{"formula": "c-elemental silicon", "case": "(S(Si)–Ni(i)) defect complex, defect charge of 0", "xc": "DFT (r2SCAN)", "remark": "such values missed their lab check; one k-point can split like atoms by about 0.3 eV; the frozen core may make Si's shifts 10 to 20% too large", "initial-state Si 2p core-level binding energy shift relative to the pristine crystal for an atom 4.0 Å from the defect center (higher value of 2 inequivalent site types at that distance) [eV]": 0.03, "initial-state Si 2p core-level binding energy shift relative to the pristine crystal for an atom 4.1 Å from the defect center [eV]": 0.09, "initial-state Si 2p core-level binding energy shift relative to the pristine crystal for an atom 4.4 Å from the defect center [eV]": 0.02, "ΔEB(Si 2p) relative to the perfect crystal (initial state, mean of 2 atoms 4.5 Å from the defect centre) [eV]": -0.11, "ΔEB(Si 2p) relative to the perfect crystal (initial state, mean of 2 atoms 5.5 Å from the defect centre) [eV]": 0.23, "initial-state Si 2p core-level binding energy shift relative to the pristine crystal for an atom 6.2 Å from the defect center [eV]": -0.28}